First-principles data

HSE06 run on KAlH4 [F-43m] finished: calculated E_g (direct) = 5.93 eV, volumetric mass density = 1.09 g/cm³ [observed: KAlH4 (Pnma): density 1.24 g/cm³]
HSE06 run on CaPbSr [R-3m, rhombohedral] finished: calculated E_g (direct) = 1.01 eV
HSEsol run on Ag2BaSe2 [P-3m1, trigonal] finished: calculated E_g (direct) = 1.51 eV, volumetric mass density = 6.60 g/cm³, energy above the lowest-energy combination of other phases = 6 meV/atom
HSE06 run on Ag2O6PV [C2/m, monoclinic] finished: calculated E_g (direct) = 3.34 eV
r2SCANh run on Li2O4SrTi [I-4, tetragonal] finished: calculated E_g (direct) = 5.87 eV, volumetric mass density = 3.28 g/cm³, energy above the lowest-energy combination of other phases = 160 meV/atom
HSE06 run on Cs3Zn2F7 [I4/mmm] finished: calculated E_g (direct) = 7.54 eV
r2SCAN run on F7Li2Pa [R3m, rhombohedral] finished: calculated E_g (direct) = 5.00 eV
HSEsol run on KAu2As [I41/amd] finished: calculated E_g (direct) = 0.99 eV, volumetric mass density = 6.54 g/cm³, energy above the lowest-energy combination of other phases = 68 meV/atom
HSE06 run on ClK finished: calculated E_g (direct) = 6.60 eV [observed: band gap 8.7 eV (single crystal, direct)]
HSE06 run on AsY [F-43m, cubic] finished: calculated E_g (direct) = 2.28 eV, volumetric mass density = 4.05 g/cm³, energy above the lowest-energy combination of other phases = 564 meV/atom [observed: AsY (cubic, Fm-3m): density 5.59 g/cm³]
r2SCAN run on AsCr2P3 [P2_1, monoclinic] finished: calculated E_g (direct) = 0.68 eV
r2SCANh run on La2N2Te3Y2 [C2/m, monoclinic] finished: calculated E_g (direct) = 2.10 eV, volumetric mass density = 5.92 g/cm³
HSE06 run on Na2O2 [P-62m, hexagonal] finished: calculated E_g (direct) = 4.45 eV
r2SCAN+U run on F6MnSc [C2/c, monoclinic] finished: calculated E_g (direct) = 0.67 eV
HSE06 run on IScTe [P3m1, trigonal] finished: calculated E_g (direct) = 2.66 eV
HSE06 run on Ba2CuO4Y [P4/mmm, tetragonal] finished: calculated E_g (direct) = 3.32 eV